Computed values

Within r²SCAN, FePd6Pt (Fm-3m) is found to have a bulk elastic modulus of 197 GPa.

Within r2SCAN+U+rVV10, monoclinic MgCr(CO3)2 (P2_1/c, no. 14) is found to have a max. atomic moment of 3.19 μ_B and an energy of the lowest non-ferromagnetic order relative to the ferromagnetic state of -1 meV per magnetic atom.